First-principles data

Y2Mg2O5 in P21/m; DFT (r2SCAN); energy of formation -3.4 eV per atom